Calculated properties

crystal & space group & system & method & electron affinity [eV] \\
\hline
monoclinic ordered ZrS$_{1.75}$Se$_{0.25}$ & Cm & free-standing 2D crystal, 1-layer & r2SCAN+D3(BJ) & 5.26 \\
orthorhombic CdHg$_{2}$SeTe$_{2}$ (100) & Cmc2$_{1}$ & 6.7 Å thick layer & HSE06 hybrid DFT & 3.88 \\
orthorhombic KNa$_{2}$P (010) & Pmmn & 9.6 Å thick layer & HSE06 hybrid DFT & 1.94 \\
monoclinic MgPbS$_{2}$ (100) & C2/m & 22.5 Å thick layer & mBEEF & 2.94 \\